| Compound | Space group | Theory | ΔE_mix vs. Pnma K₂SnO₃ and Pnma K₂SiO₃ [meV per atom] |
|---|---|---|---|
| K4SnSiO6 | P21/m | GGA-PBEsol | 35.28 |